First-principles data

According to DFT (r2SCAN), PbMgSSe (space group No. 186) has a theoretical band gap of 1.7 eV.

According to GW (G0W0 from PBE), zinc-blende CdSe (space group F-43m) has a theoretical band gap of 1.1 eV. Measurements on it find a band gap of 1.71 eV (zinc blende).